InAlPSb (space group Pmm2), Va(Al)⁰, 32-atom supercell
functional: r²SCAN
remark: doubtful: the moment doesn't fit the electron count, so bands are partly filled on this k-mesh
total magnetic moment per cell: 1.152 Bohr magnetons
maximum atom-resolved spin moment: 0.134 Bohr magnetons